{"compound": "AlLuMgO4", "space_group": "Imma", "system": "+2% uniaxial strain along [010]", "method": "r2SCAN", "total (electronic + ionic) dielectric constant": 13}
{"compound": "LiNaPbSe4Zn", "space_group": "Pc", "method": "r2SCAN", "remark": "doubtful", "total (electronic + ionic) dielectric constant": 10}
{"compound": "GeO7SiSnZr", "space_group": "P1", "method": "PBEsol", "total (electronic + ionic) dielectric constant": 21}
{"compound": "Be2Zn3Se3TeS", "space_group": "Cm", "method": "PBEsol", "total (electronic + ionic) dielectric constant": 10}